Simulation summary

Within PET-OMat-S (machine-learned potential), Ag2Au2Sn [Cm, no. 8] is found to have an average volume per atom of 19.1 Å3/atom.
Within HISS, Al substituting for Ga (8-fold site) in Y2Pt4NiGa3 [C222] (1 in 9) is found to have an electronic density of states near the Fermi level (within about 0.4 eV) of 0.360 states/eV per atom.